Relaxed structures from a DFT study of interstitial Be at the threading screw (c-type) dislocation in AlN (P63mc)

They can include metastable forms and reference structures, such as a clean host or a free molecule. Learned potentials proposed many of the starting structures, and made any amorphous part.

The host after the guest has left (336 Al and 336 N atoms), relaxed in r2SCAN:
672
Lattice="17.0646 -18.8737 2.4891 20.2065 18.8737 -2.4891 0 0 9.9566" pbc="T T T"
N 26.651 11.665 -1.404
N 17.368 11.697 -1.321
N 15.823 14.376 -1.294
N 20.462 11.693 -1.193
N 23.56 11.683 -1.223
N 18.91 14.412 -1.067
Al 14.234 9.908 -1.038
N 22.016 14.397 -1.022
Al 26.675 9.862 -0.865
Al 15.801 7.235 -0.837
Al 25.119 7.171 -0.754
Al 17.349 9.902 -0.769
Al 15.786 12.58 -0.822
Al 18.899 7.196 -0.659
Al 20.456 9.886 -0.651
Al 23.566 9.876 -0.687
Al 25.126 12.566 -0.661
N 20.459 17.101 -0.745
Al 17.345 4.51 -0.575
Al 23.568 4.476 -0.551
Al 22.01 7.182 -0.632
Al 18.901 12.588 -0.607
Al 22.015 12.576 -0.557
Al 20.45 4.495 -0.491
Al 17.337 15.27 -0.462
Al 20.461 15.269 -0.35
N 34.353 1.797 -0.144
N 4.918 4.508 -0.097
Al 1.81 0.879 0.13
Al 4.908 0.881 0.111
N 7.984 4.624 0.094
Al 14.106 -0.925 0.186
Al 35.965 0.872 0.21
N 9.338 2.083 0.176
Al 7.949 0.929 0.258
N 32.819 4.468 0.279
N 31.121 1.728 0.358
N 9.602 7.225 0.385
Al 15.759 -3.587 0.481
Al 32.826 0.814 0.451
Al 6.462 3.601 0.487
N 11.163 9.922 0.515
N 11.066 -4.518 0.606
N 29.773 -4.537 0.628
Al 29.605 -1.35 0.558
N 11.161 4.521 0.578
Al 11.068 1.505 0.668
N 29.72 4.481 0.727
N 12.712 7.226 0.743
Al 28.094 -3.785 0.807
Al 12.662 -3.537 0.822
Al 7.986 6.362 0.797
N 31.331 -1.865 0.947
Al 9.455 3.783 0.879
N 28.191 7.174 0.89
N 14.263 9.929 0.865
N 12.873 1.973 1.027
Al 31.317 3.539 1.03
N 26.64 9.863 1.036
N 7.985 -4.5 1.07
N 28.108 1.829 1.104
N 26.608 4.499 1.11
N 14.281 4.567 1.082
N 15.817 7.227 1.065
N 25.083 7.181 1.144
N 17.365 9.915 1.131
N 15.819 12.635 1.076
Al 11.133 -6.301 1.188
N 9.568 -1.745 1.238
Al 11.123 6.323 1.152
N 18.901 7.189 1.242
N 20.456 9.893 1.249
N 23.548 9.887 1.215
N 25.101 12.585 1.242
Al 9.576 -9.013 1.336
Al 29.742 -6.285 1.251
N 17.343 4.481 1.326
Al 29.779 6.27 1.312
N 21.996 7.18 1.269
Al 12.678 9.023 1.297
N 18.92 12.608 1.293
N 22.01 12.595 1.343
N 4.911 -4.487 1.366
N 20.439 4.474 1.411
N 23.537 4.469 1.351
N 17.396 15.32 1.434
Al 9.57 -3.628 1.524
N 6.439 -1.783 1.545
N 25.081 1.767 1.522
Al 12.705 3.694 1.546
Al 28.225 8.964 1.48
Al 14.231 11.725 1.459
N 20.475 15.299 1.548
Al 8.022 -6.315 1.564
Al 31.305 -3.56 1.553
N 15.764 1.753 1.561
N 18.872 1.77 1.641
N 21.979 1.769 1.635
Al 28.185 3.632 1.568
Al 26.657 6.294 1.64
Al 14.237 6.359 1.56
Al 15.787 9.025 1.611
N 3.362 -1.777 1.698
N 34.367 -1.748 1.715
Al 29.637 1.034 1.66
Al 25.107 8.972 1.722
Al 26.66 11.637 1.679
Al 17.332 6.305 1.799
Al 23.553 6.284 1.845
Al 18.893 8.995 1.796
Al 22.003 8.982 1.833
Al 17.342 11.705 1.754
Al 15.778 14.429 1.758
Al 6.478 -3.618 1.933
N 20.391 -0.925 1.936
N 23.456 -0.933 1.929
Al 15.769 3.613 1.897
Al 25.102 3.597 1.922
Al 20.442 6.292 1.897
Al 20.455 11.682 1.884
Al 23.563 11.673 1.855
N 17.284 -0.931 1.966
N 26.406 -0.93 1.962
N 1.805 0.92 2.03
N 4.91 0.927 2.017
Al 18.91 14.376 2.017
Al 3.368 -3.609 2.101
N 14.083 -0.978 2.106
N 29.189 -0.718 2.148
N 7.955 0.941 2.123
Al 26.63 0.903 2.143
N 35.954 0.924 2.103
Al 18.879 3.603 2.051
Al 21.991 3.596 2.056
Al 22.021 14.369 2.056
N 18.856 -3.618 2.231
N 21.967 -3.62 2.226
Al 7.887 -0.886 2.237
Al 10.668 -0.707 2.211
Al 14.132 0.949 2.172
N 25.077 -3.629 2.34
Al 17.309 0.911 2.312
Al 20.423 0.908 2.328
Al 23.533 0.904 2.286
N 32.778 0.909 2.349
Al 20.492 17.065 2.326
N 18.869 -14.383 2.362
N 20.419 -6.303 2.413
N 15.742 -3.625 2.376
Al 32.742 -1.007 2.433
Al 1.812 -0.916 2.415
Al 4.905 -0.915 2.359
Al 35.959 -0.919 2.435
N 10.982 1.009 2.436
N 6.48 3.625 2.393
N 15.744 -14.391 2.484
N 17.312 -11.701 2.538
N 20.425 -11.683 2.49
N 18.867 -8.999 2.518
N 21.977 -8.981 2.535
N 17.309 -6.311 2.482
N 23.536 -6.308 2.489
N 23.524 -11.64 2.596
N 15.759 -9.02 2.643
Al 18.846 -1.786 2.633
Al 21.932 -1.787 2.624
N 14.192 -11.706 2.729
N 25.1 -8.984 2.705
N 14.204 -6.352 2.693
N 26.646 -6.313 2.732
N 12.633 -3.69 2.728
N 28.163 -3.682 2.661
Al 27.863 -1.864 2.697
Al 15.729 -1.772 2.71
Al 24.955 -1.791 2.69
Al 3.361 1.779 2.703
N 9.559 3.708 2.739
N 8.031 6.339 2.698
Al 6.443 1.788 2.786
Al 17.324 -15.304 2.925
Al 20.429 -15.297 2.878
N 12.643 -9.012 2.905
Al 17.317 -4.488 2.95
Al 20.413 -4.485 2.878
Al 23.514 -4.49 2.936
Al 34.403 1.742 2.889
N 31.316 3.647 2.923
N 11.084 -11.703 3.036
Al 9.498 1.862 3.047
Al 4.914 4.488 2.978
Al 14.214 -15.315 3.123
Al 18.879 -12.603 3.053
Al 21.976 -12.584 3.082
Al 20.426 -9.89 3.103
Al 18.874 -7.192 3.058
Al 21.97 -7.179 3.068
N 11.086 -6.319 3.09
N 11.163 6.297 3.053
Al 15.775 -12.611 3.174
Al 17.331 -9.91 3.155
Al 23.518 -9.861 3.204
N 9.539 -9.009 3.235
Al 15.784 -7.22 3.194
Al 25.072 -7.185 3.234
N 29.794 -6.22 3.151
Al 14.237 -4.549 3.172
Al 26.604 -4.507 3.193
Al 7.982 4.535 3.224
N 29.745 6.279 3.211
N 12.713 8.999 3.197
Al 14.227 -9.914 3.347
Al 12.72 -1.966 3.312
Al 12.671 -12.617 3.433
Al 26.641 -9.854 3.448
N 9.43 -3.734 3.392
N 12.672 3.537 3.444
Al 32.907 4.501 3.354
N 28.197 8.967 3.381
N 14.267 11.711 3.355
Al 12.679 -7.219 3.488
Al 28.2 -7.147 3.543
N 7.964 -6.343 3.466
N 31.393 -3.39 3.511
N 29.665 1.325 3.48
Al 31.379 1.902 3.496
N 28.118 3.687 3.462
N 14.251 6.289 3.455
N 26.621 6.303 3.543
Al 9.571 7.215 3.455
N 15.807 8.997 3.51
Al 11.125 -9.915 3.648
N 25.088 8.977 3.624
Al 11.129 9.923 3.59
N 26.643 11.654 3.58
Al 11.103 -4.53 3.673
Al 29.777 -4.392 3.689
Al 11.079 4.516 3.675
N 17.347 6.278 3.698
N 23.538 6.27 3.747
N 18.907 8.981 3.696
N 22.001 8.979 3.735
N 17.375 11.69 3.652
N 15.857 14.389 3.655
N 6.44 -3.583 3.843
N 10.965 -1.369 3.802
N 15.785 3.57 3.789
N 25.077 3.575 3.827
Al 29.778 4.493 3.796
N 20.445 6.274 3.797
Al 12.666 7.215 3.831
N 20.464 11.69 3.786
N 23.558 11.688 3.757
Al 9.571 -7.226 3.851
Al 29.512 -0.513 3.934
N 18.884 3.576 3.95
Al 14.225 9.917 3.94
N 18.93 14.4 3.918
N 3.356 -3.579 4.001
N 26.642 0.902 4.032
N 21.984 3.571 3.956
Al 28.224 7.178 3.966
N 22.027 14.397 3.957
N 7.913 -0.869 4.083
N 14.124 0.869 4.087
Al 14.2 4.502 4.135
Al 15.776 7.208 4.14
Al 26.668 9.859 4.119
Al 15.801 12.585 4.139
Al 7.976 -4.606 4.187
Al 9.293 -2.062 4.211
N 17.306 0.877 4.205
N 20.426 0.88 4.228
N 23.536 0.877 4.189
Al 12.462 1.775 4.244
Al 28.141 1.989 4.242
Al 26.634 4.544 4.213
Al 25.1 7.193 4.229
Al 17.343 9.893 4.207
N 20.518 17.104 4.229
N 1.827 -0.879 4.312
N 4.899 -0.879 4.258
N 36.027 -0.865 4.323
Al 18.887 7.192 4.318
Al 21.998 7.186 4.347
Al 20.451 9.885 4.327
Al 23.559 9.883 4.294
Al 25.126 12.57 4.319
Al 4.914 -4.513 4.444
N 32.974 -0.832 4.363
Al 17.314 4.501 4.4
Al 23.547 4.491 4.431
Al 18.905 12.581 4.376
Al 22.016 12.578 4.423
N 18.878 -1.815 4.532
N 21.978 -1.812 4.526
Al 20.435 4.495 4.487
Al 17.368 15.278 4.515
N 15.797 -1.83 4.606
N 25.079 -1.803 4.588
N 28.187 -1.743 4.577
N 3.389 1.809 4.603
Al 15.706 1.807 4.581
Al 25.108 1.806 4.599
Al 20.477 15.271 4.625
Al 6.447 -1.814 4.684
N 6.525 1.811 4.687
Al 18.863 1.808 4.71
Al 21.989 1.804 4.709
N 17.318 -15.272 4.824
N 20.433 -15.265 4.779
N 17.322 -4.517 4.849
N 20.431 -4.504 4.778
N 23.555 -4.5 4.837
Al 3.371 -1.814 4.783
Al 34.493 -1.81 4.771
N 34.445 1.828 4.785
Al 31.457 -1.671 4.903
N 9.702 1.864 4.905
N 4.943 4.501 4.881
N 14.197 -15.281 5.015
N 18.88 -12.585 4.953
N 21.992 -12.567 4.984
N 20.436 -9.886 5.004
N 18.878 -7.203 4.959
N 21.993 -7.186 4.969
Al 17.338 -0.883 5.039
Al 20.426 -0.884 5.018
Al 23.522 -0.876 5.027
Al 26.65 -0.873 5.026
N 15.762 -12.594 5.074
N 17.327 -9.91 5.055
N 23.549 -9.863 5.104
N 15.783 -7.245 5.094
N 25.119 -7.177 5.132
N 14.262 -4.629 5.068
N 26.705 -4.464 5.084
N 12.914 -2.087 5.144
Al 1.835 0.881 5.109
Al 4.947 0.879 5.099
N 8.06 4.525 5.115
Al 17.319 -17.103 5.235
N 14.208 -9.906 5.248
Al 14.302 -0.93 5.213
Al 8.137 0.925 5.188
Al 36.01 0.878 5.184
N 12.656 -12.58 5.331
N 26.676 -9.866 5.347
Al 18.88 -3.583 5.31
Al 21.983 -3.582 5.301
N 32.863 4.509 5.259
Al 18.88 -14.401 5.439
N 12.649 -7.227 5.39
N 28.244 -7.164 5.437
Al 15.786 -3.602 5.442
Al 25.09 -3.57 5.421
Al 32.966 0.916 5.418
N 31.388 1.868 5.36
N 9.612 7.21 5.353
N 11.095 -9.912 5.548
Al 20.43 -6.281 5.492
Al 6.486 3.584 5.481
N 11.156 9.902 5.489
Al 15.776 -14.412 5.557
Al 17.334 -11.708 5.615
Al 20.429 -11.689 5.568
Al 18.881 -8.993 5.595
Al 21.978 -8.973 5.616
Al 17.334 -6.297 5.556
Al 23.536 -6.273 5.572
N 11.091 -4.522 5.572
N 29.842 -4.414 5.588
Al 11.19 -1.499 5.649
N 11.181 4.516 5.569
Al 23.52 -11.659 5.683
Al 15.792 -9.02 5.724
Al 28.216 -3.443 5.727
N 29.756 4.476 5.7
N 12.708 7.21 5.728
Al 14.236 -11.7 5.807
Al 25.088 -8.965 5.783
N 9.542 -7.221 5.752
Al 14.266 -6.362 5.787
Al 26.65 -6.251 5.801
Al 9.585 3.54 5.799
Al 8.024 6.306 5.768
N 14.261 9.909 5.84
Al 12.798 -3.782 5.857
N 28.199 7.175 5.868
Al 12.68 -9.014 5.984
N 9.385 -1.971 6.023
Al 31.376 3.598 6.038
N 14.27 4.499 6.018
N 15.811 7.205 6.036
N 26.652 9.88 6.019
N 15.834 12.587 6.042
Al 11.13 -11.702 6.117
N 7.975 -4.565 6.091
N 28.249 1.774 6.106
N 26.658 4.466 6.115
Al 11.119 6.301 6.141
N 25.099 7.174 6.13
N 17.368 9.896 6.107
Al 11.132 -6.319 6.155
Al 29.74 -6.221 6.197
Al 29.925 0.902 6.158
N 12.685 1.748 6.186
N 18.905 7.184 6.22
N 22.004 7.176 6.249
N 20.46 9.891 6.229
N 23.556 9.887 6.195
N 25.113 12.595 6.218
Al 9.578 -9.013 6.313
N 4.914 -4.48 6.345
N 17.345 4.483 6.304
N 23.558 4.456 6.333
Al 29.786 6.268 6.283
Al 12.676 9.009 6.274
N 18.919 12.602 6.276
N 22.015 12.596 6.323
N 20.45 4.471 6.389
Al 14.229 11.701 6.425
N 17.365 15.309 6.417
Al 9.552 -3.689 6.546
N 25.144 1.728 6.507
N 15.814 1.78 6.485
Al 12.683 3.63 6.475
Al 14.231 6.315 6.514
Al 28.232 8.968 6.459
N 20.473 15.299 6.524
Al 8.017 -6.355 6.568
N 6.496 -1.753 6.58
N 18.895 1.772 6.612
N 22.009 1.761 6.613
Al 28.256 3.585 6.571
Al 26.676 6.279 6.625
Al 15.785 9.007 6.583
Al 31.36 -3.628 6.673
N 3.394 -1.772 6.684
N 31.596 -1.788 6.725
N 34.569 -1.76 6.658
Al 25.119 8.975 6.702
Al 17.348 11.681 6.733
Al 26.683 11.668 6.656
Al 17.335 6.304 6.776
Al 23.563 6.277 6.825
Al 18.898 8.989 6.774
Al 22.01 8.981 6.812
Al 23.573 11.677 6.832
Al 15.798 14.341 6.771
Al 6.487 -3.612 6.913
N 26.767 -1.008 6.948
N 17.338 -0.93 6.944
N 20.438 -0.926 6.917
N 23.559 -0.935 6.921
Al 15.777 3.617 6.874
Al 25.13 3.573 6.901
Al 20.449 6.289 6.875
Al 20.459 11.682 6.863
N 1.836 0.923 7.01
N 4.956 0.929 6.995
Al 18.888 3.603 7.025
Al 22.005 3.591 7.035
Al 18.903 14.38 6.987
Al 22.025 14.372 7.032
N 17.337 -17.064 7.135
Al 3.379 -3.606 7.084
N 14.3 -0.938 7.077
Al 26.726 0.871 7.116
N 35.999 0.929 7.091
N 8.162 0.976 7.109
N 18.877 -3.618 7.21
N 21.991 -3.619 7.2
Al 8.128 -0.949 7.181
Al 11.57 0.733 7.166
Al 14.36 0.89 7.184
N 18.885 -14.381 7.34
N 15.768 -3.627 7.348
N 25.11 -3.628 7.311
Al 4.952 -0.912 7.342
Al 17.35 0.912 7.285
Al 20.447 0.908 7.306
Al 23.57 0.901 7.277
N 32.929 0.978 7.282
Al 20.486 17.058 7.315
N 20.43 -6.304 7.392
N 11.284 -0.985 7.399
Al 1.85 -0.912 7.398
Al 33.096 -0.861 7.36
Al 36.054 -0.913 7.439
N 6.501 3.62 7.377
N 15.764 -14.379 7.458
N 17.321 -11.697 7.516
N 20.437 -11.686 7.47
N 18.875 -9 7.496
N 21.987 -8.987 7.515
N 17.319 -6.314 7.458
N 23.547 -6.302 7.47
N 23.55 -11.668 7.58
N 15.765 -9.014 7.625
N 28.263 -3.569 7.64
Al 18.885 -1.786 7.614
Al 21.989 -1.788 7.6
Al 25.121 -1.786 7.635
N 14.205 -11.69 7.709
N 25.109 -8.983 7.68
N 14.22 -6.338 7.687
N 26.671 -6.294 7.69
N 12.692 -3.702 7.715
Al 15.806 -1.789 7.731
Al 3.39 1.781 7.678
Al 6.515 1.77 7.721
N 9.613 3.689 7.705
N 8.042 6.346 7.661
Al 17.34 -15.299 7.901
Al 20.445 -15.296 7.855
N 12.646 -9.004 7.884
Al 17.333 -4.493 7.924
Al 20.431 -4.484 7.855
Al 23.539 -4.479 7.917
Al 34.458 1.78 7.908
N 31.291 3.527 7.937
Al 18.887 -12.601 8.032
N 11.093 -11.694 8.019
Al 18.882 -7.193 8.036
Al 21.981 -7.181 8.046
Al 12.752 -1.853 8.011
Al 4.926 4.481 7.959
N 11.166 6.314 8.043
Al 14.245 -15.298 8.099
Al 21.988 -12.591 8.063
Al 17.336 -9.907 8.135
Al 20.433 -9.892 8.082
N 11.091 -6.293 8.056
N 29.77 -6.279 8.099
Al 26.659 -4.468 8.117
Al 28.23 -1.773 8.105
N 29.782 0.69 8.065
Al 15.784 -12.603 8.151
Al 23.532 -9.875 8.179
N 9.544 -8.994 8.215
Al 15.794 -7.216 8.182
Al 25.089 -7.174 8.199
Al 14.267 -4.532 8.199
Al 8.01 4.547 8.154
N 29.745 6.238 8.186
N 12.716 9.001 8.174
Al 14.231 -9.905 8.329
Al 9.523 1.967 8.297
N 12.823 3.734 8.345
Al 32.889 4.451 8.342
N 14.27 11.689 8.329
Al 12.687 -12.598 8.416
Al 26.639 -9.872 8.423
N 9.581 -3.529 8.445
Al 31.363 1.707 8.389
N 14.292 6.341 8.415
Al 9.571 7.213 8.439
N 28.2 8.954 8.359
Al 12.682 -7.209 8.461
Al 28.186 -7.175 8.517
N 8.003 -6.286 8.463
N 31.354 -3.7 8.522
N 28.202 3.502 8.462
N 26.65 6.248 8.521
N 15.821 9.009 8.485
Al 11.128 -9.908 8.629
Al 11.148 4.527 8.634
N 25.101 8.964 8.6
Al 11.125 9.903 8.571
Al 11.175 -4.509 8.669
Al 29.733 -4.516 8.698
N 29.748 -0.705 8.696
N 17.361 6.286 8.68
N 23.551 6.257 8.724
N 18.912 8.985 8.676
N 22.006 8.976 8.712
Al 9.588 -7.208 8.842
N 6.468 -3.569 8.804
N 11.283 1.381 8.769
N 25.1 3.534 8.797
N 15.816 3.582 8.785
Al 29.788 4.451 8.792
N 20.454 6.273 8.775
Al 12.683 7.224 8.798
Al 31.443 -1.843 8.925
N 18.903 3.575 8.925
N 21.998 3.565 8.934
Al 28.231 7.161 8.947
N 3.369 -3.578 8.982
N 26.67 0.778 9.015
N 14.336 0.872 9.032
Al 8.055 -4.499 9.143
N 8.132 -0.867 9.097
Al 14.28 4.606 9.133
N 4.949 -0.878 9.235
N 32.986 -0.809 9.208
N 17.358 0.877 9.185
N 20.444 0.876 9.206
N 23.551 0.864 9.173
Al 28.291 1.727 9.177
Al 12.958 2.065 9.169
Al 26.678 4.464 9.178
Al 9.794 -1.775 9.261
N 1.831 -0.884 9.297
N 36.003 -0.885 9.338
Al 4.941 -4.502 9.42
N 25.034 -1.858 9.522
N 18.847 -1.816 9.514
N 21.953 -1.823 9.495
Al 6.55 -1.808 9.598
N 15.715 -1.815 9.634
N 3.358 1.808 9.577
N 6.447 1.827 9.618
Al 15.81 1.813 9.621
Al 25.145 1.772 9.579
Al 18.895 1.809 9.696
Al 22.004 1.799 9.691
N 17.33 -15.264 9.802
N 20.446 -15.263 9.755
N 17.295 -4.51 9.828
N 20.413 -4.506 9.756
N 23.525 -4.516 9.817
Al 3.397 -1.812 9.754
Al 34.418 -1.806 9.766
N 18.88 -12.582 9.932
N 18.865 -7.2 9.938
N 21.978 -7.193 9.946
N 12.533 -1.865 9.87
N 14.219 -15.267 10
N 21.994 -12.574 9.963
N 17.317 -9.9 10.035
N 20.43 -9.888 9.982
N 26.608 -4.608 10.017
N 28.005 -2.101 9.96
Al 17.298 -0.882 10.028
Al 20.409 -0.889 9.992
Al 23.502 -0.9 9.986
N 15.763 -12.586 10.052
N 23.539 -9.875 10.077
N 15.755 -7.218 10.079
N 25.089 -7.219 10.101
N 14.18 -4.529 10.09
Al 26.543 -0.961 10.075
Al 17.348 -17.092 10.215
N 14.198 -9.91 10.229
N 12.643 -12.615 10.317
N 26.669 -9.876 10.326
Al 18.862 -3.584 10.287
Al 21.965 -3.586 10.28
Al 18.889 -14.397 10.417
N 12.633 -7.22 10.36
N 28.227 -7.197 10.424
Al 25.066 -3.61 10.388
Al 15.787 -14.398 10.54
Al 20.43 -11.691 10.546
N 11.091 -9.921 10.528
Al 17.32 -6.29 10.539
Al 20.42 -6.282 10.469
Al 23.522 -6.289 10.544
Al 17.332 -11.701 10.594
Al 18.876 -8.99 10.573
Al 21.972 -8.978 10.591
Al 23.522 -11.666 10.653
Al 15.777 -9.007 10.702
N 9.544 -7.216 10.739
Al 14.226 -11.711 10.786
Al 25.074 -8.989 10.759
Al 14.223 -6.309 10.758
Al 26.605 -6.332 10.786
Al 12.674 -9.009 10.961
Al 11.123 -11.717 11.094
N 17.304 -17.07 12.115
